First-principles data

hydrogen interstitial (H_i) in the vicinity of the SiO₂–4H-SiC(112̄0) interface, distance to interface 1 = 2.2 Å, in a-SiO₂, CN(O) = 1 at q = +1, CN(O) = 1 at q = -1 by HISS (remark: one site in one model; one charge is only metastable; includes a wider rearrangement of the stack; the defect moves or rebonds away from this site; the H stays a proton, with its electrons on the stack's own atoms; its depth differs with its charge; the same calculation in HSE06 missed its lab check) => transition level above valence band of 4H-SiC (+1/0) 4.13 eV